First-principles data

1. Mo(110) (clean surface), surface Mo atom (bonded to 10 Mo, and to N and Hf of the adsorbate; 0.2 Å above the adsorbate-free surface's top heavy atom) beside the adsorbed product of the step Hf(NMe2)4 → Hf(NMe2)3* + NMe2*, adsorbate coverage of 0.89 per nm²: r2SCAN on r2SCAN+rVV10 geometries (remark: the product may have lower forms) Q_Bader of Mo (ground state) 0.23 e, net Bader charge of the core-ionized molybdenum atom, core-hole charge included -0.22 e